Calculations on a Zn atom (bonded to 4 O; 2.76 Å from the defect) at an O vacancy (charge 0; the missing O was bonded to 3 In and 1 Zn; nearest metals In at 1.5 Å, In at 2.0 Å, Zn at 2.8 Å, In at 2.8 Å and In at 3.3 Å) in amorphous InGaZnO4 of low density (5.24 g/cm³) with r2SCAN (remark: not checked against measurements; a learned potential made the glass; with the core hole its sign may differ) yield an initial-state ΔBE(Zn 1s) vs. the Zn mean in the defect-free film of 0.04 eV and a Zn 1s BE shift (initial state only, same atom, defective minus pristine) of 0.19 eV.